DFT results

LDA run on Sc₂Y₃ in R-3m, neutral scandium vacancy, 35-atom cell finished: density of electronic states g(E) within roughly 0.4 eV on either side of the Fermi level = 1.736 states/eV per atom